First-principles data

[rSCAN] MoSeTe, two-dimensional crystal, -0.75% uniaxial strain in its plane, at right angles to a shortest lattice vector: hole effective mass m_h* harmonically averaged over directions = 0.767 mₑ, E_strain = 0.674 meV/atom, in-plane uniaxial stress (+ tensile, − compressive) = -0.733 N/m
[LAK] rhombohedral YLaAl₂O₆ (space group R3), on the lattice of YLuAl2O6: hole effective mass m_h* harmonically averaged over directions = 1.949 mₑ